Simulation summary

When Zr4InBi (space group Cmmm) is calculated with PBEsol, the formation enthalpy is -0.31 eV/atom.
We ran PBEsol on OsMn2Al3 (space group P4/mmm, #123) and found that its formation enthalpy is -0.26 eV/atom.
When Pb4HgSe5 (space group I4/mmm, #139) is calculated with PET-OMat-S (machine-learned potential), the formation enthalpy is -0.45 eV/atom.
When Ag2CaSiS4 (space group Pmn21) is calculated with PET-OMAD-S (machine-learned potential), the formation enthalpy is -0.83 eV/atom.
When CuS2TaO7 (space group Cmcm) is calculated with rev-vdW-DF2, the formation enthalpy is -1.62 eV/atom.
We ran r2SCAN on MgZnBi4Se8 (space group R3m) and found that its formation enthalpy is -0.52 eV/atom.
We ran r2SCAN on Cu2CoPbSe4 (space group I-42m, #121) and found that its formation enthalpy is -0.31 eV/atom.
When Sn2ZnSb2 (space group P3m1, #156) is calculated with PET-MAD-S 1.6 (machine-learned potential), the formation enthalpy is 0.13 eV/atom.
When NaGaGeO4 (space group I-4) is calculated with HSE06 (remark: doubtful: it includes the strain energy of another functional's geometry), the formation enthalpy is -1.92 eV/atom.
When Pd3Fe2Co (space group Cm) is calculated with MACE-MPA-0 (machine-learned potential), the formation enthalpy is -0.02 eV/atom.
When LaBiAl2O6 (space group P-3m1, #164) is calculated with HSE06, the formation enthalpy is -2.58 eV/atom.
When In4BiSe3 (space group I4/mmm, #139) is calculated with r2SCAN, the formation enthalpy is -0.43 eV/atom.
We ran r2SCAN on Hf2Pt3Ru3 (space group Pmmm, #47) and found that its formation enthalpy is -0.76 eV/atom.
When Y2CoIr2Au (space group C2/m, #12) is calculated with PBEsol, the formation enthalpy is -0.59 eV/atom.
When Zn2N (space group P42/mnm) is calculated with PBEsol, the formation enthalpy is 0.32 eV/atom.
We ran r2SCAN+D3(BJ) on ordered BiSbS1.5Te1.5 (space group P2/m, #10) and found that its formation enthalpy is -0.27 eV/atom.
We ran r2SCAN on CoAgCu3 (space group R3m, #160) and found that its formation enthalpy is 0.17 eV/atom.
We ran PET-OMat-S (machine-learned potential) on Au5CoNi2 (space group I4/mmm, #139) and found that its formation enthalpy is 0.16 eV/atom.
When SrNiO2 (space group Cmcm, #63) is calculated with PBEsol, the formation enthalpy is -1.69 eV/atom.
We ran RPA@r2SCAN on Mg6PbO8 (space group Fm-3m, #225) and found that its formation enthalpy is -2.53 eV/atom.
When AuIn2SnBi (space group P3m1, #156) is calculated with LDA, the formation enthalpy is -0.05 eV/atom.
We ran PET-OMat-S (machine-learned potential) on Hg2CdTe3 (space group P-3m1, #164) and found that its formation enthalpy is -0.09 eV/atom.
When Zr5Ni2Rh (space group P-4m2) is calculated with PBEsol, the formation enthalpy is -0.26 eV/atom.
We ran PET-MAD-S 1.6 (machine-learned potential) on Cs3Ag2Cl3IBr (space group I-4m2) and found that its formation enthalpy is -1.52 eV/atom.
When HfSi5C3Ge3 (space group P3m1, #156) is calculated with PET-MAD-S 1.6 (machine-learned potential), the formation enthalpy is 0.20 eV/atom.
We ran PBEsol on Au8Zn2In (space group C2/m) and found that its formation enthalpy is -0.15 eV/atom.
We ran HSE06 on Ru2NiSn (space group P4/mmm) (remark: doubtful: it includes the strain energy of another functional's geometry) and found that its formation enthalpy is 0.06 eV/atom.
When Sn4GeSi7 (space group P3m1, #156) is calculated with LDA (remark: doubtful: it includes the strain energy of another functional's geometry), the formation enthalpy is 0.16 eV/atom.
When Ag3BiSe4 (space group Pc, #7) is calculated with SOGGA (remark: doubtful: it includes the strain energy of another functional's geometry), the formation enthalpy is 0.03 eV/atom.
We ran RPA@r2SCAN on NbGaF3 (space group Pm-3m, #221) and found that its formation enthalpy is -1.67 eV/atom.
We ran MACE-MPA-0 (machine-learned potential) on Rh3Ga (space group Fm-3m, #225) and found that its formation enthalpy is -0.19 eV/atom.
When Hf3Co2Cu3 (space group P-62m, #189) is calculated with r2SCAN, the formation enthalpy is -0.19 eV/atom.